{"compound": "TiNiSi4(11-20)", "space_group": "No. 166", "system": "7.3 Å slab", "method": "DFT-LDA", "density of states within about 0.2 eV of the Fermi level [states/eV per atom]": 0.481}
{"compound": "MnFeP2S6", "space_group": "No. 5", "system": "atomically thin sheet, 2-layer", "method": "DFT-LDA", "density of states within about 0.2 eV of the Fermi level [states/eV per atom]": 0.873, "spin polarisation near the Fermi level [%]": -15.09, "largest spin moment on one atom [μB]": 3.767}
{"compound": "AuCuSn2", "space_group": "P-3m1", "system": "(10-10) surface, 14.7 Å film", "method": "PBE+D3", "remark": "doubtful", "density of states within about 0.2 eV of the Fermi level [states/eV per atom]": 0.389}
{"compound": "WSi2", "system": "film, in (001) orientation,, around 12 angstroms thick, outermost silicon swapped out for arsenic", "method": "DFT (PBEsol)", "density of states within about 0.2 eV of the Fermi level [states/eV per atom]": 0.669}
{"compound": "HfZrTiN3(010)", "space_group": "No. 44", "system": "9.0 Å slab", "method": "DFT-LDA", "density of states within about 0.2 eV of the Fermi level [states/eV per atom]": 0.463}
{"compound": "SrAl4(100)", "space_group": "No. 139", "system": "4.5 Å slab", "method": "DFT (PBE)", "remark": "doubtful", "density of states within about 0.2 eV of the Fermi level [states/eV per atom]": 0.609}
{"compound": "NbRuAl2(100)", "space_group": "No. 119", "system": "7.9 Å slab", "method": "DFT (PBEsol)", "density of states within about 0.2 eV of the Fermi level [states/eV per atom]": 0.421}
{"compound": "VC", "system": "(001) film, about 8 Å thick, with Ti for the outermost V", "method": "DFT (PBE)", "density of states within about 0.2 eV of the Fermi level [states/eV per atom]": 0.350}
{"compound": "La2Al2I(11-20)", "space_group": "No. 194", "system": "6.5 Å slab", "method": "DFT (PBEsol)", "density of states within about 0.2 eV of the Fermi level [states/eV per atom]": 0.911}
{"compound": "TiTaC2(110)", "space_group": "No. 123", "system": "13.3 Å slab", "method": "LDA (VWN)", "density of states within about 0.2 eV of the Fermi level [states/eV per atom]": 0.314}
{"compound": "LiCoAs", "space_group": "P4/nmm", "method": "DFT (PBEsol)", "density of states within about 0.2 eV of the Fermi level [states/eV per atom]": 0.735}
{"compound": "RuMnO4(010)", "space_group": "No. 65", "system": "6.4 Å slab", "method": "optB86b-vdW", "remark": "doubtful", "density of states within about 0.2 eV of the Fermi level [states/eV per atom]": 0.519, "spin polarisation near the Fermi level [%]": 29.72, "largest spin moment on one atom [μB]": 2.963}
{"compound": "Mo(110)", "system": "8.9 Å slab", "method": "r2SCAN+D3(BJ)-ATM+SOC", "density of states within about 0.2 eV of the Fermi level [states/eV per atom]": 0.853}
{"compound": "MoReS4", "space_group": "No. 8", "system": "atomically thin sheet, 2-layer", "method": "DFT (PBE)", "density of states within about 0.2 eV of the Fermi level [states/eV per atom]": 0.461}
{"compound": "NaTiWO4", "space_group": "P3m1", "system": "sheet, 2 layers", "method": "r2SCAN+D3(BJ)", "density of states within about 0.2 eV of the Fermi level [states/eV per atom]": 0.394, "spin polarisation near the Fermi level [%]": 42.72, "largest spin moment on one atom [μB]": 0.408}
{"compound": "HfTe2", "space_group": "No. 164", "method": "SCAN", "density of states within about 0.2 eV of the Fermi level [states/eV per atom]": 0.252, "mean Fermi velocity [10⁵ m/s]": 4.947}
{"compound": "ordered Al0.75In0.25(100)", "space_group": "No. 139", "system": "8.4 Å slab", "method": "r2SCAN meta-GGA", "density of states within about 0.2 eV of the Fermi level [states/eV per atom]": 0.442}
{"compound": "ordered TaAs0.5P0.5(010)", "space_group": "No. 44", "system": "6.8 Å slab", "method": "DFT (PBE)", "density of states within about 0.2 eV of the Fermi level [states/eV per atom]": 0.536}
{"compound": "FeSe", "space_group": "No. 129", "method": "DFT-LDA", "remark": "doubtful", "density of states within about 0.2 eV of the Fermi level [states/eV per atom]": 0.754, "mean Fermi velocity [10⁵ m/s]": 2.551}
{"compound": "TiBr3", "space_group": "R-3", "method": "r2SCAN meta-GGA", "density of states within about 0.2 eV of the Fermi level [states/eV per atom]": 0.718, "spin polarisation near the Fermi level [%]": 100, "largest spin moment on one atom [μB]": 0.919}
{"compound": "MoRu", "space_group": "No. 187", "method": "DFT (PBE)", "density of states within about 0.2 eV of the Fermi level [states/eV per atom]": 0.925, "mean Fermi velocity [10⁵ m/s]": 4.935}
{"compound": "Ga2AlAsSb2", "space_group": "No. 119", "method": "PBE+D3(BJ)", "density of states within about 0.2 eV of the Fermi level [states/eV per atom]": 0.365}
{"compound": "In", "space_group": "Fm-3m", "system": "(001) surface, 21.1 Å film", "method": "DFT-LDA", "remark": "doubtful", "density of states within about 0.2 eV of the Fermi level [states/eV per atom]": 0.455}
{"compound": "TaCo3(0001)", "space_group": "No. 166", "system": "16.4 Å slab", "method": "r2SCAN meta-GGA", "density of states within about 0.2 eV of the Fermi level [states/eV per atom]": 0.548, "spin polarisation near the Fermi level [%]": -75.47, "largest spin moment on one atom [μB]": 1.352}